Simulation summary

4-layer GaS in the AbbA-BaaB-AbbA-BaaB stacking order (sites lettered from the bottom, anions in capitals) was studied in rev-vdW-DF2 with spin-orbit coupling (remark: not checked against measurements), where its share of the conduction band minimum on layer 1 from the bottom equals 19 %, its share of the conduction band minimum on layer 2 from the bottom equals 31 %, its share of the conduction band minimum on layer 3 from the bottom equals 31 % and its share of the conduction band minimum on layer 4 from the bottom equals 19 %.